First-principles data

Task: estimate the DFT (PBE) result for the (100) Ni3Ta surface (space group Pmmn, #59) (4.2 Å film).
Answer: work function 4.86 eV

Q: What does PBE+D3(BJ) give for ordered FeS0.5Se0.5 (space group P4mm, #99) (remark: doubtful)?
A: The volume is 16.5 Å³ per atom.

Task: estimate the DFT (PBE) result for the (010) surface of FeSb2 (space group Pnnm) (6.5 Å film).
Answer: surface energy 0.93 J/m²

Task: estimate the DFT (PBE) result for AlYO3 (space group R-3c, #167).
Answer: lattice constant a 5.312 Å, lattice constant c 12.77 Å, density 5.235 g/cm³, mean distance to the nearest neighbour 1.978 Å and shortest distance between two atoms 1.911 Å
As measured, AlYO3 (Pnma) has a density of 5.37 g/cm³ (298 K, Ce-activated).